First-principles data

polar orthorhombic hafnium dioxide (Pca21), H interstitial adjacent to La on the Hf site, charge -1, spin 1/2, about C1 symmetry, nucleus: La with 8 O at 2.26 to 3.02 Å and 1 H at 2.34 Å, part of the defect, 2.34 Å from the atom with the most spin by PBEsol on HSE06 geometries (remark: this charge is never the stable one; the electron may be partly the host's own) → spin density integrated over the atom's Voronoi cell 0.012 electrons
4H-silicon carbide, Be on the Si site adjacent to B on the C site, 4H polytype, charge 0, spin 1/2, on the hexagonal site of Si and the quasi-cubic site of C, about Cs symmetry, nucleus: Si with 3 C at 1.87 to 1.90 Å and 1 B at 1.96 Å, 1.96 Å from the atom with the most spin, mean of 2 alike by DD-PBE0 on HSE06 geometries (remark: this charge is never the stable one; probably depends on the cell's size) → spin density integrated over the atom's Voronoi cell 0.027 electrons
HfZrO4 (HZO) (Pc), Sc on the Hf site adjacent to C on the O site, polar orthorhombic phase, Hf and Zr in alternate (001) planes, charge +2, spin 1/2, on the O site with 1 Hf and 2 Zr at a mean 2.11 Å, about C1 symmetry, nucleus: C with 2 O at 1.36 to 1.41 Å, 1 Zr at 2.22 Å, 1 Sc at 2.26 Å and 1 Hf at 2.66 Å, part of the defect and with the most spin by r²SCAN on HSE06 geometries → spin density integrated over the atom's Voronoi cell 0.532 electrons
diamond cubic silicon, Cr interstitial adjacent to substitutional Sn, charge +1, spin 5/2, about C2v symmetry, nucleus: Si with 3 Si at 2.32 to 2.39 Å, 1 Cr at 2.51 Å and 1 Sn at 2.61 Å, 2.51 Å from the atom with the most spin, mean of 2 alike by HSE06 hybrid DFT → spin density integrated over the atom's Voronoi cell 0.091 electrons, integrated s spin density inside the atomic PAW sphere -0.004 electrons, PAW-sphere p spin population of the atom 0.017 electrons, d-projected spin magnetization within the atom's PAW sphere 0.008 electrons
hexagonal La2O3 (P-3m1), Si on La's site, charge 0, spin 1/2, about Cs symmetry, nucleus: La with 7 O at 2.39 to 2.85 Å, with the most spin, mean of 2 alike by r²SCAN on HSE06 geometries (remark: this charge is never the stable one; probably depends on the cell's size) → spin density integrated over the atom's Voronoi cell 0.128 electrons